We ran r2SCAN meta-GGA on potassium hexahydroxoplumbate(IV) (K2Pb(OH)6) [R-3, no. 148] and found that its √⟨u_c²⟩ of H at 298 K is 0.168 angstrom and its u_rms of H perpendicular to c at 298 K is 0.168 angstrom.
We ran r²SCAN+U on BiCoIrO6 [P42nm, no. 102] and found that its √⟨u_c²⟩ of Bi at 298 K is 0.053 angstrom, its u_rms of Bi perpendicular to c at 298 K is 0.065 angstrom, its √⟨u_c²⟩ of Co at 298 K is 0.057 angstrom, its u_rms of Co perpendicular to c at 298 K is 0.071 angstrom, its √⟨u_c²⟩ of Ir at 298 K is 0.048 angstrom and its u_rms of Ir perpendicular to c at 298 K is 0.054 angstrom.